First-principles data

1. C13H19F2NO5 (space group P-1, No. 2): r2SCAN+rVV10 2p orbital population per N atom (occupied states) 3.6, VBM-referenced center of mass of the occupied N 2p partial DOS -5.75 eV, 2p orbital population per F atom (occupied states) 5.2, VBM-referenced center of mass of the occupied F 2p partial DOS -5.36 eV